Relaxed structures from a DFT study of these cases:
- Co(CO)3(NO) adsorbed on a full inhibitor layer of aniline (bound by aniline → C6H6N* + ½ H2; 5.4 per nm²) on bare Cu(111)
- the reaction Co(CO)3(NO) → Co(CO)2(NO)* + CO* at a full inhibitor layer of aniline (bound by aniline → C6H6N* + ½ H2; 5.4 per nm²) on bare Cu(111)
- the reaction Co(CO)3(NO) → Co(CO)3* + NO* at a full inhibitor layer of aniline (bound by aniline → C6H6N* + ½ H2; 5.4 per nm²) on bare Cu(111)
- Co(CO)3(NO) adsorbed on a full inhibitor layer of aniline (bound by aniline → C6H6N* + ½ H2; 5.4 per nm²), less one molecule per cell, on bare Cu(111)
- the reaction Co(CO)3(NO) → Co(CO)3* + NO* at a full inhibitor layer of aniline (bound by aniline → C6H6N* + ½ H2; 5.4 per nm²), less one molecule per cell, on bare Cu(111)
- the reaction Co(CO)3(NO) → Co(CO)2(NO)* + CO* at a full inhibitor layer of aniline (bound by aniline → C6H6N* + ½ H2; 5.4 per nm²), less one molecule per cell, on bare Cu(111)

They can include metastable forms and reference structures, such as a clean host or a free molecule. Learned potentials proposed many of the starting structures, and made any amorphous part.

A slab (C45CoCu108H42N8O4), relaxed in r2SCAN+rVV10 with the first 54 atoms held:
208
Lattice="13.0813 0 0 -6.5407 11.3288 0 0 0 30" pbc="T T F"
Cu 2.907 0 6
Cu 7.267 0 6
Cu 11.628 0 6
Cu 0.727 1.259 6
Cu 5.087 1.259 6
Cu 9.448 1.259 6
Cu -1.454 2.518 6
Cu 2.907 2.518 6
Cu 7.267 2.518 6
Cu 0.727 3.776 6
Cu 5.087 3.776 6
Cu 9.448 3.776 6
Cu -1.454 5.035 6
Cu 2.907 5.035 6
Cu 7.267 5.035 6
Cu -3.634 6.294 6
Cu 0.727 6.294 6
Cu 5.087 6.294 6
Cu -1.454 7.553 6
Cu 2.907 7.553 6
Cu 7.267 7.553 6
Cu -3.634 8.811 6
Cu 0.727 8.811 6
Cu 5.087 8.811 6
Cu -5.814 10.07 6
Cu -1.453 10.07 6
Cu 2.907 10.07 6
Cu 1.454 0 8.056
Cu 5.814 0 8.056
Cu 10.174 0 8.056
Cu -0.727 1.259 8.056
Cu 3.634 1.259 8.056
Cu 7.994 1.259 8.056
Cu 1.454 2.518 8.056
Cu 5.814 2.518 8.056
Cu 10.174 2.518 8.056
Cu -0.727 3.776 8.056
Cu 3.634 3.776 8.056
Cu 7.994 3.776 8.056
Cu -2.907 5.035 8.056
Cu 1.454 5.035 8.056
Cu 5.814 5.035 8.056
Cu -0.727 6.294 8.056
Cu 3.634 6.294 8.056
Cu 7.994 6.294 8.056
Cu -2.907 7.553 8.056
Cu 1.454 7.553 8.056
Cu 5.814 7.553 8.056
Cu -5.087 8.811 8.056
Cu -0.727 8.811 8.056
Cu 3.634 8.811 8.056
Cu -2.907 10.07 8.056
Cu 1.454 10.07 8.056
Cu 5.814 10.07 8.056
Cu 6.538 1.205 10.101
Cu 10.893 1.226 10.068
Cu 2.172 1.277 10.118
Cu -0.005 2.48 10.1
Cu 4.352 2.496 10.085
Cu 8.712 2.513 10.062
Cu 2.172 3.774 10.103
Cu 6.491 3.753 10.098
Cu 10.904 3.76 10.067
Cu 4.316 5 10.131
Cu 8.73 5.037 10.09
Cu 0.008 5.057 10.085
Cu -2.212 6.291 10.107
Cu 2.185 6.311 10.132
Cu 6.553 6.281 10.09
Cu 4.356 7.535 10.089
Cu -2.183 8.798 10.081
Cu 2.172 8.794 10.108
Cu 4.386 10.024 10.089
Cu -4.363 10.056 10.114
Cu -6.524 11.314 10.101
Cu -2.226 11.305 10.127
Cu 2.15 11.32 10.072
Cu -4.358 7.561 10.158
Cu 0.029 7.556 10.16
Cu 6.527 8.741 10.174
Cu -0.026 10.049 10.152
Cu 5.109 6.227 12.045
Cu 2.941 10.136 12.009
Cu 5.103 1.211 12.07
Cu 9.452 1.269 12.08
Cu 7.285 2.471 12.061
Cu 11.594 2.485 12.097
Cu 2.951 2.58 12.147
Cu 0.67 3.736 12.054
Cu 9.465 3.735 12.089
Cu 7.261 4.94 12.051
Cu -1.478 5.003 12.066
Cu -1.429 7.512 12.078
Cu 7.227 9.997 12.088
Cu 5.082 11.318 12.089
Cu 2.791 0.091 12.171
Cu 0.662 1.268 12.241
Cu 5.111 3.737 12.239
Cu 2.792 5.097 12.179
Cu -3.602 6.263 12.235
Cu 0.693 6.317 12.247
Cu 2.986 7.6 12.169
Cu -3.592 8.829 12.175
Cu -1.498 10.049 12.165
Cu 7.272 0 12.257
Cu 7.298 7.417 12.293
Cu 0.791 8.831 12.255
Cu 5.13 8.763 12.288
N 1.787 0.77 13.841
N 3.97 3.274 13.806
N 3.968 8.214 13.847
N -2.618 9.63 13.794
H -0.475 4.11 13.936
H 8.264 4.112 13.87
N 1.66 5.777 13.891
N 8.5 6.811 13.896
N 0.759 10.161 13.87
H 5.292 5.817 14.036
H -5.418 9.499 14.002
H -3.069 10.517 14.023
H 9.514 0.373 14.146
H 3.374 4.048 14.102
H 2.199 1.629 14.197
H 6.233 1.832 14.231
H 2.282 6.506 14.233
H 3.517 9.068 14.174
H -0.168 9.876 14.183
H -1.516 7.188 14.266
H -4.284 7.717 14.252
C 1.176 0.119 14.925
C -0.038 4.324 14.917
C 8.389 4.554 14.866
C -5.692 10.09 14.881
C 4.378 2.63 14.99
C 1.058 5.191 15.011
C 8.483 5.943 14.999
C 5.002 6.279 14.985
C 4.333 7.507 15.005
C -2.277 9.064 15.032
C 1.506 10.388 15.035
C 5.572 1.911 15.096
C 2.626 11.231 15.069
C -1.708 7.793 15.156
H 8.403 2.633 15.797
H -1.507 3.136 15.913
H 6.622 8.381 15.907
C 8.456 3.703 15.957
C -0.637 3.771 16.039
C 6.836 9.439 15.973
C 0.909 0.809 16.115
C 3.599 2.774 16.147
H 2.687 3.354 16.091
H 5.889 4.688 16.108
H -2.958 10.789 16.135
H 10.672 0.863 16.247
H 1.13 1.865 16.172
C 5.353 5.627 16.159
C -2.53 9.794 16.208
C 9.805 0.212 16.264
C 5.979 1.392 16.317
C 1.535 5.479 16.303
C 8.62 6.448 16.302
C 4.032 8.054 16.26
H 3.548 9.016 16.304
H 0.243 9.145 16.255
C 1.085 9.824 16.254
H 6.93 0.886 16.386
H 2.379 6.149 16.419
C -1.43 7.26 16.405
H 8.712 7.518 16.449
H -1.034 6.259 16.474
C 0.363 0.159 17.211
C 8.591 4.219 17.24
C 6.595 10.133 17.152
C -0.143 4.052 17.31
C 4.001 2.238 17.359
C 0.948 4.91 17.423
C 8.666 5.6 17.397
C 5.046 6.186 17.396
C 4.383 7.407 17.433
C 1.702 10.16 17.448
C 5.202 1.548 17.457
C -2.235 9.261 17.453
C 2.792 11.03 17.469
C -1.684 7.988 17.562
H 6.169 9.621 18.006
H 0.178 0.725 18.118
H 8.633 3.557 18.097
H 3.366 2.374 18.229
H -0.612 3.626 18.189
H 5.344 5.679 18.305
H -2.441 9.852 18.338
H 5.54 1.143 18.404
H 1.35 5.153 18.401
H 8.777 6.031 18.386
H 4.142 7.878 18.38
H 1.329 9.726 18.369
H 3.279 11.288 18.402
H -1.465 7.558 18.532
O 1.252 2.487 20.199
O 5.719 3.618 20.216
O 2.36 7.163 20.272
C 1.982 3.298 20.537
C 4.689 3.985 20.537
N 2.679 6.102 20.587
Co 3.09 4.59 21.061
C 3.164 4.336 22.823
O 3.201 4.195 23.954

A slab (C45CoCu108H42N8O4), relaxed in r2SCAN+rVV10 with the first 54 atoms held:
208
Lattice="13.0813 0 0 -6.5407 11.3288 0 0 0 30" pbc="T T F"
Cu 2.907 0 6
Cu 7.267 0 6
Cu 11.628 0 6
Cu 0.727 1.259 6
Cu 5.087 1.259 6
Cu 9.448 1.259 6
Cu -1.454 2.518 6
Cu 2.907 2.518 6
Cu 7.267 2.518 6
Cu 0.727 3.776 6
Cu 5.087 3.776 6
Cu 9.448 3.776 6
Cu -1.454 5.035 6
Cu 2.907 5.035 6
Cu 7.267 5.035 6
Cu -3.634 6.294 6
Cu 0.727 6.294 6
Cu 5.087 6.294 6
Cu -1.454 7.553 6
Cu 2.907 7.553 6
Cu 7.267 7.553 6
Cu -3.634 8.811 6
Cu 0.727 8.811 6
Cu 5.087 8.811 6
Cu -5.814 10.07 6
Cu -1.453 10.07 6
Cu 2.907 10.07 6
Cu 1.454 0 8.056
Cu 5.814 0 8.056
Cu 10.174 0 8.056
Cu -0.727 1.259 8.056
Cu 3.634 1.259 8.056
Cu 7.994 1.259 8.056
Cu 1.454 2.518 8.056
Cu 5.814 2.518 8.056
Cu 10.174 2.518 8.056
Cu -0.727 3.776 8.056
Cu 3.634 3.776 8.056
Cu 7.994 3.776 8.056
Cu -2.907 5.035 8.056
Cu 1.454 5.035 8.056
Cu 5.814 5.035 8.056
Cu -0.727 6.294 8.056
Cu 3.634 6.294 8.056
Cu 7.994 6.294 8.056
Cu -2.907 7.553 8.056
Cu 1.454 7.553 8.056
Cu 5.814 7.553 8.056
Cu -5.087 8.811 8.056
Cu -0.727 8.811 8.056
Cu 3.634 8.811 8.056
Cu -2.907 10.07 8.056
Cu 1.454 10.07 8.056
Cu 5.814 10.07 8.056
Cu 8.703 2.542 10.041
Cu 10.896 3.76 10.034
Cu 2.137 11.306 10.041
Cu 6.541 1.195 10.105
Cu 10.91 1.225 10.054
Cu 2.18 1.271 10.143
Cu 0.046 2.49 10.066
Cu 4.357 2.496 10.089
Cu 2.203 3.782 10.108
Cu 6.485 3.757 10.09
Cu 0.004 5.05 10.095
Cu 4.33 5.016 10.139
Cu 8.734 5.023 10.131
Cu -2.223 6.289 10.093
Cu 2.189 6.313 10.135
Cu 6.545 6.293 10.09
Cu 4.358 7.553 10.094
Cu -2.2 8.789 10.08
Cu 2.168 8.788 10.099
Cu -4.369 10.05 10.12
Cu 4.394 10.059 10.131
Cu -2.228 11.287 10.121
Cu 13.073 0.006 10.158
Cu 0.024 7.546 10.156
Cu 8.721 7.538 10.202
Cu 6.527 8.752 10.177
Cu -0.037 10.032 10.157
Cu 9.384 1.227 11.947
Cu -1.353 2.528 11.977
Cu 7.189 2.486 12.03
Cu 2.887 10.137 12.003
Cu 5.061 1.192 12.054
Cu 0.73 3.754 12.054
Cu -1.44 5.018 12.066
Cu 7.236 4.962 12.051
Cu 5.102 6.255 12.071
Cu -1.445 7.509 12.064
Cu 7.226 10.012 12.095
Cu 2.818 0.048 12.185
Cu 2.949 2.585 12.174
Cu 9.501 3.691 12.204
Cu 5.072 3.758 12.245
Cu 2.832 5.141 12.199
Cu 3.002 7.637 12.171
Cu -3.61 8.796 12.212
Cu -1.531 10.012 12.167
Cu 11.581 0.033 12.299
Cu 0.708 1.244 12.31
Cu 0.695 6.294 12.266
Cu 7.252 7.449 12.308
Cu 0.781 8.788 12.26
Cu 5.12 8.804 12.292
Cu 0.684 11.269 12.273
Cu 9.416 6.233 12.389
C 8.844 2.185 13.645
C -2.671 4.935 13.558
N 3.941 3.288 13.842
N 1.895 0.709 13.878
N 1.816 5.892 13.872
N 3.876 8.449 13.851
N -2.563 9.475 13.855
N 0.675 10.091 13.885
Co 10.558 1.765 13.953
N 8.236 6.93 13.974
H -0.286 9.772 14.027
O 7.711 2.238 14.055
H 3.447 4.135 14.119
H 7.042 4.493 14.105
H 2.306 6.744 14.141
H 3.38 9.312 14.074
H 7.392 9.545 14.078
H -2.984 10.36 14.13
H 5.32 0.949 14.185
H 2.334 1.577 14.18
H 0.431 3.57 14.163
H -1.424 7.034 14.173
N 11.372 0.313 14.294
H -4.412 7.789 14.308
H 5.051 6.044 14.363
O -2.572 4.884 14.719
C 1.541 0.019 15.048
C 4.318 2.665 15.046
C 7.493 4.84 15.04
C -5.511 10.05 15.034
C 5.013 1.455 15.104
C 0.72 4.065 15.095
C 1.411 5.279 15.066
C 8.058 6.113 15.101
C -1.689 7.535 15.105
C 4.254 7.913 15.099
C -2.249 8.81 15.061
H 8.654 0.708 15.161
C 4.837 6.655 15.243
C 1.195 10.111 15.216
O 5.118 10.955 15.207
C 10.585 2.42 15.568
H 0.484 8.144 15.642
C 1.844 11.21 15.779
H 7.005 3.032 16.078
H 6.787 8.404 16.143
C 0.916 9.037 16.064
C 7.452 4.013 16.154
H 3.41 4.197 16.244
C 7.217 9.394 16.2
H 3.567 9.627 16.187
C 1.725 0.624 16.301
C 5.362 0.896 16.325
H 2.161 1.613 16.35
H -0.112 2.508 16.287
C 3.966 3.271 16.262
C 0.384 3.467 16.298
H -1.041 5.889 16.305
C 1.736 5.874 16.298
C 8.531 6.545 16.348
H 2.287 6.804 16.309
C -1.443 6.891 16.31
C 4.013 8.652 16.267
C -2.529 9.431 16.29
H -2.976 10.413 16.296
H -0.641 11.29 16.348
H -4.112 7.527 16.431
C 5.143 6.167 16.505
H 5.581 5.191 16.598
O 10.497 2.703 16.673
C 2.085 11.287 17.146
C 7.938 4.453 17.379
C 1.142 9.114 17.428
C -5.7 10.014 17.432
H 9.096 0.848 17.546
C 5.027 1.52 17.522
C 4.324 2.717 17.479
C 0.705 4.064 17.512
C 1.382 5.278 17.498
C 8.464 5.734 17.468
C -1.708 7.526 17.514
C 4.338 8.167 17.521
C -2.247 8.807 17.493
C -5.171 11.3 17.471
C 4.903 6.909 17.653
H 0.886 8.264 18.049
C 1.699 10.256 17.99
H 7.897 3.802 18.244
H 7.099 9.497 18.34
H 1.524 0.475 18.419
H 4.042 3.23 18.392
H 0.433 3.585 18.445
H 1.658 5.766 18.427
H 8.851 6.109 18.409
H 4.138 8.786 18.388
H -2.474 9.329 18.417
H 5.313 1.07 18.465
H -1.507 7.019 18.451
H 5.164 6.503 18.623
H 1.858 10.328 19.06

A slab (C45CoCu108H42N8O4), relaxed in r2SCAN+rVV10 with the first 54 atoms held:
208
Lattice="13.0813 0 0 -6.5407 11.3288 0 0 0 30" pbc="T T F"
Cu 2.907 0 6
Cu 7.267 0 6
Cu 11.628 0 6
Cu 0.727 1.259 6
Cu 5.087 1.259 6
Cu 9.448 1.259 6
Cu -1.454 2.518 6
Cu 2.907 2.518 6
Cu 7.267 2.518 6
Cu 0.727 3.776 6
Cu 5.087 3.776 6
Cu 9.448 3.776 6
Cu -1.454 5.035 6
Cu 2.907 5.035 6
Cu 7.267 5.035 6
Cu -3.634 6.294 6
Cu 0.727 6.294 6
Cu 5.087 6.294 6
Cu -1.454 7.553 6
Cu 2.907 7.553 6
Cu 7.267 7.553 6
Cu -3.634 8.811 6
Cu 0.727 8.811 6
Cu 5.087 8.811 6
Cu -5.814 10.07 6
Cu -1.453 10.07 6
Cu 2.907 10.07 6
Cu 1.454 0 8.056
Cu 5.814 0 8.056
Cu 10.174 0 8.056
Cu -0.727 1.259 8.056
Cu 3.634 1.259 8.056
Cu 7.994 1.259 8.056
Cu 1.454 2.518 8.056
Cu 5.814 2.518 8.056
Cu 10.174 2.518 8.056
Cu -0.727 3.776 8.056
Cu 3.634 3.776 8.056
Cu 7.994 3.776 8.056
Cu -2.907 5.035 8.056
Cu 1.454 5.035 8.056
Cu 5.814 5.035 8.056
Cu -0.727 6.294 8.056
Cu 3.634 6.294 8.056
Cu 7.994 6.294 8.056
Cu -2.907 7.553 8.056
Cu 1.454 7.553 8.056
Cu 5.814 7.553 8.056
Cu -5.087 8.811 8.056
Cu -0.727 8.811 8.056
Cu 3.634 8.811 8.056
Cu -2.907 10.07 8.056
Cu 1.454 10.07 8.056
Cu 5.814 10.07 8.056
Cu 8.704 2.543 10.04
Cu 10.899 3.758 10.036
Cu 2.137 11.305 10.038
Cu 6.54 1.196 10.102
Cu 10.91 1.225 10.057
Cu 2.179 1.271 10.143
Cu 0.042 2.488 10.071
Cu 4.356 2.497 10.087
Cu 2.202 3.782 10.106
Cu 6.485 3.759 10.087
Cu 4.328 5.017 10.137
Cu 8.735 5.022 10.132
Cu 0.004 5.05 10.095
Cu -2.222 6.288 10.094
Cu 2.188 6.313 10.136
Cu 6.546 6.293 10.089
Cu 4.356 7.553 10.095
Cu -2.2 8.788 10.079
Cu 2.167 8.788 10.101
Cu -4.369 10.048 10.12
Cu 4.393 10.059 10.13
Cu -2.229 11.287 10.12
Cu 13.073 0.004 10.158
Cu 0.025 7.546 10.158
Cu 8.721 7.536 10.204
Cu 6.527 8.751 10.178
Cu -0.037 10.032 10.156
Cu 9.379 1.225 11.942
Cu 5.059 1.193 12.05
Cu -1.358 2.524 11.992
Cu 7.187 2.491 12.023
Cu 7.237 4.964 12.05
Cu 2.886 10.139 12.001
Cu 0.729 3.753 12.052
Cu -1.438 5.018 12.066
Cu 5.103 6.256 12.069
Cu -1.444 7.508 12.065
Cu 7.229 10.008 12.095
Cu 2.818 0.046 12.185
Cu 2.948 2.585 12.171
Cu 9.504 3.688 12.203
Cu 5.072 3.761 12.239
Cu 2.833 5.14 12.196
Cu 2.999 7.638 12.174
Cu -3.609 8.792 12.214
Cu -1.534 10.011 12.163
Cu 11.582 0.027 12.297
Cu 0.707 1.239 12.31
Cu 0.699 6.296 12.27
Cu 7.255 7.448 12.312
Cu 0.777 8.792 12.267
Cu 5.12 8.802 12.291
Cu 0.682 11.274 12.264
Cu 9.42 6.227 12.394
C 8.826 2.146 13.641
C -2.666 4.92 13.564
N 3.941 3.291 13.835
N 1.898 0.709 13.877
N 1.824 5.882 13.875
N 3.873 8.46 13.85
N -2.555 9.466 13.859
N 0.661 10.105 13.877
Co 10.535 1.724 13.957
O 7.693 2.242 14.044
N 8.244 6.922 13.976
H -0.309 9.812 14.017
H 0.401 3.581 14.143
H 3.452 4.142 14.112
H 7.026 4.497 14.105
H 3.371 9.321 14.069
H 7.419 9.537 14.085
H -2.983 10.348 14.137
H 5.277 0.93 14.179
H 2.331 1.581 14.175
H 2.321 6.727 14.15
H -1.398 7.03 14.173
N 11.384 0.299 14.308
H -4.399 7.777 14.313
H 5.053 6.062 14.378
O -2.564 4.865 14.724
C 1.557 0.018 15.05
C 4.319 2.67 15.039
C 7.484 4.836 15.038
C -5.484 10.044 15.039
C 4.988 1.447 15.098
C 0.705 4.058 15.08
C 1.416 5.26 15.064
C 8.064 6.102 15.101
C -1.666 7.529 15.106
C 4.263 7.939 15.101
C -2.236 8.8 15.064
C 1.181 10.098 15.211
O 5.177 10.96 15.218
H 8.451 0.777 15.266
C 4.849 6.683 15.254
H 0.601 8.071 15.532
C 10.541 2.374 15.571
C 1.742 11.216 15.83
C 0.969 8.969 16.003
H 6.979 3.031 16.074
C 7.438 4.007 16.15
H 3.456 4.228 16.234
H 6.829 8.396 16.155
C 7.255 9.388 16.208
H 3.578 9.664 16.175
C 1.738 0.629 16.3
C 5.328 0.884 16.32
H 2.164 1.622 16.345
H -0.156 2.501 16.252
C 3.989 3.289 16.253
C 0.358 3.45 16.275
C 1.756 5.831 16.304
H -1.01 5.884 16.302
C 8.548 6.524 16.347
H 2.331 6.747 16.325
C -1.417 6.884 16.309
C 4.031 8.691 16.262
C -2.523 9.414 16.295
H -2.981 10.391 16.303
H -0.7 11.265 16.343
H -4.084 7.502 16.431
C 5.167 6.21 16.519
H 5.606 5.235 16.62
O 10.444 2.646 16.679
C 1.976 11.241 17.201
C 7.935 4.437 17.374
C 1.174 8.999 17.372
C -5.665 10.013 17.437
C 5.012 1.518 17.516
C 4.339 2.732 17.471
C 0.691 4.026 17.496
C 1.392 5.226 17.496
C 8.477 5.711 17.465
C -1.688 7.513 17.515
C 4.369 8.222 17.518
C -2.237 8.79 17.497
C -5.147 11.303 17.472
H 8.917 0.816 17.647
C 4.937 6.965 17.659
H 0.968 8.109 17.953
C 1.656 10.147 17.99
H 7.888 3.784 18.238
H 7.141 9.495 18.348
H 1.545 0.482 18.419
H 4.073 3.255 18.384
H 0.412 3.54 18.423
H 1.681 5.695 18.431
H 8.874 6.078 18.405
H 4.177 8.85 18.38
H -2.47 9.307 18.421
H 5.289 1.063 18.46
H -1.483 7.005 18.45
H 5.208 6.573 18.633
H 1.805 10.175 19.063

A slab (C45CoCu108H42N8O4), relaxed in r2SCAN+rVV10 with the first 54 atoms held:
208
Lattice="13.0813 0 0 -6.5407 11.3288 0 0 0 30" pbc="T T F"
Cu 2.907 0 6
Cu 7.267 0 6
Cu 11.628 0 6
Cu 0.727 1.259 6
Cu 5.087 1.259 6
Cu 9.448 1.259 6
Cu -1.454 2.518 6
Cu 2.907 2.518 6
Cu 7.267 2.518 6
Cu 0.727 3.776 6
Cu 5.087 3.776 6
Cu 9.448 3.776 6
Cu -1.454 5.035 6
Cu 2.907 5.035 6
Cu 7.267 5.035 6
Cu -3.634 6.294 6
Cu 0.727 6.294 6
Cu 5.087 6.294 6
Cu -1.454 7.553 6
Cu 2.907 7.553 6
Cu 7.267 7.553 6
Cu -3.634 8.811 6
Cu 0.727 8.811 6
Cu 5.087 8.811 6
Cu -5.814 10.07 6
Cu -1.453 10.07 6
Cu 2.907 10.07 6
Cu 1.454 0 8.056
Cu 5.814 0 8.056
Cu 10.174 0 8.056
Cu -0.727 1.259 8.056
Cu 3.634 1.259 8.056
Cu 7.994 1.259 8.056
Cu 1.454 2.518 8.056
Cu 5.814 2.518 8.056
Cu 10.174 2.518 8.056
Cu -0.727 3.776 8.056
Cu 3.634 3.776 8.056
Cu 7.994 3.776 8.056
Cu -2.907 5.035 8.056
Cu 1.454 5.035 8.056
Cu 5.814 5.035 8.056
Cu -0.727 6.294 8.056
Cu 3.634 6.294 8.056
Cu 7.994 6.294 8.056
Cu -2.907 7.553 8.056
Cu 1.454 7.553 8.056
Cu 5.814 7.553 8.056
Cu -5.087 8.811 8.056
Cu -0.727 8.811 8.056
Cu 3.634 8.811 8.056
Cu -2.907 10.07 8.056
Cu 1.454 10.07 8.056
Cu 5.814 10.07 8.056
Cu 8.698 0.011 10.089
Cu 6.55 1.205 10.117
Cu 10.886 1.235 10.073
Cu 2.165 1.283 10.148
Cu -0.002 2.476 10.1
Cu 4.356 2.494 10.091
Cu 8.721 2.528 10.096
Cu 6.496 3.745 10.118
Cu 2.191 3.776 10.091
Cu 10.899 3.756 10.079
Cu 4.325 4.995 10.135
Cu 8.74 5.027 10.133
Cu -0.005 5.056 10.077
Cu -2.225 6.299 10.109
Cu 2.183 6.302 10.122
Cu 6.553 6.282 10.089
Cu 4.355 7.524 10.083
Cu 0.022 7.554 10.149
Cu -2.185 8.806 10.079
Cu 2.163 8.785 10.094
Cu 4.379 10.017 10.072
Cu -4.352 10.062 10.101
Cu -6.519 11.319 10.085
Cu -2.213 11.302 10.115
Cu -4.361 7.572 10.159
Cu 6.519 8.746 10.153
Cu -0.018 10.045 10.156
Cu 0.715 3.775 12.024
Cu 7.265 9.977 12.047
Cu 2.913 10.105 11.992
Cu 5.085 1.205 12.061
Cu 9.44 1.254 12.138
Cu 7.232 2.473 12.085
Cu -1.437 2.575 12.099
Cu 7.254 4.949 12.068
Cu -1.459 5.059 12.062
Cu 5.114 6.212 12.054
Cu -1.431 7.546 12.068
Cu 2.997 7.607 12.148
Cu 5.073 11.179 12.056
Cu 2.815 0.071 12.153
Cu 2.943 2.59 12.164
Cu 9.474 3.789 12.203
Cu 2.813 5.121 12.178
Cu 0.686 6.308 12.222
Cu -3.568 8.854 12.188
Cu -1.483 10.053 12.176
Cu 5.08 3.732 12.282
Cu 9.431 6.314 12.253
Cu 7.277 7.44 12.285
Cu 5.144 8.717 12.274
Cu 0.793 8.802 12.271
Cu 0.728 11.266 12.271
Cu 0.74 1.286 12.365
N 12.125 1.172 13.302
N 1.74 5.848 13.838
N 3.976 8.223 13.838
N -2.564 9.669 13.835
N 1.938 0.68 13.902
C 8.774 2.014 13.92
N 3.854 3.309 13.851
N 8.427 6.996 13.891
N 0.79 10.083 13.92
C -2.286 4.2 14.049
H 7.311 9.562 13.971
H 3.342 4.154 14.107
H 7.63 4.421 14.148
H 5.238 5.804 14.108
H 2.225 6.703 14.102
H 3.547 9.094 14.142
H -3.022 10.554 14.052
H 5.427 1.144 14.214
H 2.384 1.529 14.241
H 0.495 3.449 14.211
H -4.286 7.899 14.183
H -0.158 9.841 14.204
O 7.637 2.051 14.263
Co 10.449 2.504 14.315
H -1.31 7.342 14.263
H 3.296 11.117 14.281
O -2.04 5.267 14.464
O 11.879 1.221 14.559
C -5.753 10.104 14.923
C 1.377 0.036 15.008
C 1.288 5.283 15.039
C 4.917 6.286 15.038
C 4.289 7.526 15.02
C 5.032 1.581 15.133
C 4.186 2.685 15.067
C 0.67 4.033 15.118
C 7.891 4.912 15.087
C 8.268 6.254 15.074
C -2.246 9.091 15.074
C 1.511 10.245 15.116
C -1.617 7.854 15.174
C 2.764 10.861 15.193
H 6.388 8.48 15.932
C 10.31 2.702 16.044
C 6.803 9.47 16.035
H 5.631 4.677 16.217
C 5.168 5.643 16.237
C 1.499 5.981 16.238
H 1.944 6.966 16.199
H -3.07 10.711 16.228
C 1.435 0.632 16.276
C 3.688 3.194 16.279
H 7.493 3.164 16.252
C 0.27 3.519 16.342
H 3.021 4.042 16.264
C 7.808 4.2 16.274
C 8.534 6.86 16.309
H -4.25 7.898 16.333
C 3.955 8.083 16.262
H 3.464 9.032 16.282
H 0.017 9.267 16.313
C -2.589 9.747 16.269
C 0.947 9.813 16.332
H 6.158 0.265 16.37
H 10.888 0.252 16.429
C 5.454 1.081 16.351
H 1.925 1.589 16.381
H -0.209 2.553 16.367
H -1.002 6.256 16.443
C -1.411 7.253 16.405
C 3.355 11.152 16.419
O 10.345 2.827 17.179
C 6.848 10.083 17.283
C 0.904 0.004 17.392
C 4.989 1.617 17.547
C 4.084 2.668 17.498
C 0.517 4.204 17.527
C 8.078 4.813 17.49
C 1.15 5.44 17.463
C 4.856 6.218 17.46
C 8.433 6.154 17.496
C 4.25 7.462 17.461
C -2.316 9.177 17.503
C -1.735 7.916 17.582
C 1.53 10.115 17.552
C 2.726 10.826 17.611
H 6.435 9.578 18.148
H 0.971 0.5 18.355
H 3.687 3.105 18.409
H 8.011 4.247 18.411
H 5.086 5.692 18.379
H 1.349 6.009 18.364
H 8.648 6.665 18.428
H 3.981 7.959 18.388
H -2.585 9.722 18.401
H 5.33 1.213 18.493
H 0.212 3.779 18.475
H -1.557 7.442 18.54
H 1.035 9.788 18.46
H 3.187 11.07 18.56
